Computed values

We ran r2SCAN ΔSCF on r2SCAN+rVV10 geometries on a surface Ti atom (bonded to 5 N, and to O of the adsorbate; 0.1 Å above the adsorbate-free surface's top heavy atom) beside intact adsorbed benzaldehyde on clean (100)-oriented TiN surface (at a coverage of 0.86/nm²) (remark: its lab check passed, but had no case like this) and found that its Ti 2p3/2 binding energy shift relative to the substrate peak is 0.73 eV, its initial-state part of BE(Ti 2p3/2) − BE(substrate Ti 2p3/2) is 0.78 eV and its ΔBE_final(Ti 2p3/2) vs. substrate peak is -0.05 eV.